- the reaction Rh(CF3C(O)CC(CF3)O)(CO)2* → Rh(CO)2* + CF3C(O)CC(CF3)O* on Rh(100): r²SCAN+rVV10//rev-vdW-DF2 (remark: the same calculation in rev-vdW-DF2 missed its lab check; only an estimate, as no saddle converged) energy barrier for the surface reaction from the adsorbed initial state 0.50 eV
- Zr (P63/mmc, hexagonal), Cr dissolved: optB86b-vdW on r²SCAN geometries (remark: the same calculation in r2SCAN missed its lab check on differences between solutes) equilibrium E_a for diffusion via vacancies, from the ground-state site 2.93 eV
- amorphous In-Ga oxide (In:Ga = 1:5), O atom (bonded to 2 In and 1 Ga; 2.74 Å from the defect) at interstitial H (charge +1; as a hydroxyl; nearest metals Ga at 2.4 Å, Ga at 2.5 Å, Ga at 2.7 Å, Ga at 2.7 Å and In at 3.5 Å): HSE06 on r²SCAN geometries (remark: such values missed their lab check; a learned potential made the glass; includes a lasting rearrangement of the glass) oxygen-17 quadrupolar coupling C_Q 5.65 MHz
- wurtzite GaN co-doped with Mg (4.17% of cation sites) and Ge (4.17% of cation sites), zero stress, one Ga44Mg2Ge2N48 SQS supercell, best unconstrained minimum-energy path found for switching 48 f.u.: r²SCAN+rVV10 (remark: not checked against measurements) ferroelectric switching barrier 116.5 meV per formula unit
- a-Al2O3/a-In3GaZn2O8 stack, Ga atom (bonded to 4 O at 1.81 to 1.91 Å; 3.0 Å from the defect's centre; 2.1 Å into the amorphous In3GaZn2O8 from the interface) at an O vacancy (charge +2; 0.6 Å into the amorphous In3GaZn2O8 from the interface) in a stack: HSE06 ΔSCF (remark: atoms' shifts narrowly missed their lab check; one small model of the interface; includes a wider rearrangement of the stack; atoms move off their sites) ΔE_B(Ga 2p) referenced to the average line position inside the a-In3GaZn2O8 layer without the defect 0.48 eV
- hexagonal GaN, cadmium replacing gallium neighboring a native gallium interstitial, charge +1, spin 1/2, about Cs symmetry, nucleus: N with 4 Ga at 1.94 to 1.95 Å, 5.01 Å from the atom with the most spin, mean of 2 alike: HSE06 (remark: this charge is never the stable one) ¹⁴N isotropic hyperfine coupling constant 4.16 MHz, axial part b of the ¹⁴N hyperfine interaction (A∥ = a_iso + 2b) 0.41 MHz, ¹⁴N nuclear quadrupole coupling constant 0.22 MHz, quadrupole asymmetry parameter 0.41, spin density integrated over the atom's Voronoi cell 0.009 electrons, s-orbital spin population in the atom's PAW sphere 0.001 electrons
- bare Ir(111), C atom (bonded to H and 2 C, and to Ir of the surface; one of 3 alike) of intact adsorbed HfCp(NMe2)3, coverage 0.98 per nm²: PBEsol ΔSCF on r²SCAN+rVV10 geometries (remark: not checked against measurements; partly dissociated, with a bond stretched by over 18%) core-level C 1s binding-energy shift (relative to C bonded to H, 2 C and Hf in gaseous HfCp(NMe2)3, after adding the adsorbate-free surface's work function) -0.52 eV
- monoclinic ZrO2 (P21/c, monoclinic), magnesium replacing zirconium, net spin moment: 1 μB for charge +1, 0 μB for charge 0: DD-r²SCAN (remark: the same atoms are lower as another defect; from an extrapolated curve; such barriers missed their lab check, and real ones can be far lower) Marcus-theory energy barrier to electron capture, initial charge +1 2.17 eV
- hydrogen-free silicon oxycarbide glass with 9 atomic percent carbon (simulated as Si42C10O64), reaction Si-O + H2S → Si-SH + H-O of one molecule with one Si-O bond, one site picked for a low-lying TS, d(Si–O) = 1.68 Å, ∠Si–O–Si = 125°, attacked Si bound to 3 O + 1 C, leaving O to 2 Si: transition-state theory on r²SCAN+rVV10 (remark: not checked against measurements; the glass is a bond-switching model; no tunnelling or back reaction) log10(A/s⁻¹) at 900 °C (ZPE term included in A) 11.3
- the reaction Cu(hfac)(cod)(g) + 2 Al(CH3)3(g) → CuAl(s) + Al(hfac)(CH3)2(g) + 1/2 cod(g) + 1/2 cyclo[CHCHCHCHCHCHCHCH](g) + 1/2 C2H4(g) + 3 CH4(g), cod: 1,5-cyclooctadiene, hfac: hexafluoroacetylacetonate: ωB97M(2) with measured sublimation enthalpies and rev-vdW-DF2's formation energy of the solid (remark: the same calculation in ωB97M-V missed its lab check) heat of reaction at 298 K (ΔH) -2.16 eV
- amorphous oxide of In and Ga in the atomic ratio 1:2, O atom (bonded to 1 In and 2 Ga; 3.78 Å from the defect) at interstitial H (charge +1; as a hydroxyl; nearest metals Ga at 2.4 Å, Ga at 2.4 Å, Ga at 3.0 Å, Ga at 3.1 Å and In at 3.4 Å): HSE06 on r²SCAN geometries (remark: such values missed their lab check; a learned potential made the glass) oxygen-17 quadrupolar coupling C_Q 6.37 MHz
- gaseous H2CN, name: methaniminyl radical: G0W0@ωB97X-D3(BJ)//ωB97X-D3(BJ) (remark: not checked against measurements) binding energy of occupied level 1 counted down from the HOMO, degenerate levels counted once 10.8 eV, binding energy of occupied level 2 counted down from the HOMO, degenerate levels counted once 12.8 eV, binding energy of occupied level 3 counted down from the HOMO, degenerate levels counted once 13.2 eV, binding energy of occupied level 4 counted down from the HOMO, degenerate levels counted once 13.4 eV, binding energy of occupied level 5 counted down from the HOMO, degenerate levels counted once 14.3 eV, binding energy of occupied level 6 counted down from the HOMO, degenerate levels counted once 16.5 eV
- amorphous oxide of In and Zn in the atomic ratio 1:2, O atom (bonded to 1 In and 3 Zn; 3.04 Å from the defect) at an O vacancy holding one H (charge -1; as H on metal; the missing O was bonded to 4 Zn; nearest metals Zn at 1.6 Å, Zn at 1.6 Å, Zn at 1.8 Å, Zn at 2.1 Å and Zn at 3.3 Å): HSE06 on r²SCAN geometries (remark: such values missed their lab check; a learned potential made the glass; it may ionize in a larger cell; metals trap two of the electrons, and in HSE06 such forms are almost never as stable as charge +1) oxygen-17 quadrupolar coupling C_Q 1.86 MHz
- pristine TiN(100), C atom (bonded to 3 H and N) of intact adsorbed HNEtMe, areal coverage of 0.86 per square nanometer: r²SCAN on r²SCAN+rVV10 geometries (remark: the hole is probably overscreened in this small cell) Bader charge on core-ionised C, counting the hole's positive charge -0.87 e, ΔN_Bader of the adsorbate (core-hole state minus ground state, overestimates charge transfer) 0.60
- polar Pca2₁ phase of HfO2 with 6.25 cat.% La and compensating vacancies on 1.56% of O sites, film orientation (111), biaxial strain -1%, one Hf30La2O63 SQS, switching path: uniform, polar ↔ spacer layer swap: r2SCAN (remark: not checked against measurements) ferroelectric switching barrier 68.9 meV per formula unit, energy difference between the reversed and initial states at fixed dopant positions 30.8 meV per formula unit, ferroelectric polarization P_s along c, half of the total reversal 2P_s 48.5 μC cm⁻²
- an N vacancy near the interface of Si3N4 on the polar faces of Al0.25Ga0.75N, 3.9 Å into the Al0.25Ga0.75N from interface 1, the metal face, (0001), of Al0.25Ga0.75N against Si3N4, at a site bonded to 4 Ga: HSE06 (remark: one site in one model) net magnetic moment (spin only) in charge state +2 1 Bohr magnetons, shortest Ga-Ga distance across the vacancy in charge state +2 3.37 Å, Hirshfeld spin population of the most spin-polarized atom, Ga, charge state +2 0.16 Bohr magnetons